DFT results

| compound | space group | system | method | remark | volume change per atom [%] |
|---|---|---|---|---|---|
| In$_{2}$AlTe$_{4}$ | I$\bar{4}$2m, tetragonal | Bi$_{\mathrm{In}}$, 1 in every 8 substituted | GGA-PBEsol | doubtful | -0.609 |
| Zr$_{2}$Ti$_{2}$VN$_{5}$ | R$\bar{3}$m, rhombohedral | Sn$_{\mathrm{Zr}}$, 1 in every 8 substituted | r²SCAN | doubtful: the cells may differ in a second way, such as a distortion that only some of them made, so their differences needn't come from the stated change | 0.657 |
| Mg$_{6}$ZnGa | I4/mmm, tetragonal | Tl$_{\mathrm{Ga}}$, 1 in every 5 substituted | r²SCAN | - | 1.348 |
| MgLaZnIn | F$\bar{4}$3m, cubic | Ga$_{\mathrm{Zn}}$, 1 in every 8 substituted | r²SCAN | doubtful: the k-mesh, or the interpolation on it, may be too coarse | 0.516 |
| tetragonal HfO$_{2}$ | - | vanadium on the hafnium site, doped with 25% vanadium | HSE06 | doubtful | -1.821 |
| Mg$_{3}$In$_{2}$O$_{6}$ | R3m, rhombohedral | Pb$_{\mathrm{In}}$ (5-fold site), 1 in every 6 substituted | r²SCAN | - | 1.565 |
| Y$_{3}$Rh$_{2}$AuIn$_{3}$ | P$\bar{6}$2m, hexagonal | Cd$_{\mathrm{In}}$, doped with 11.1% cadmium | r²SCAN | - | -0.009 |
| KAg$_{2}$AlF$_{6}$ | R$\bar{3}$, rhombohedral | Pb$_{\mathrm{Al}}$, 1 in every 4 substituted | r²SCAN | doubtful | 4.628 |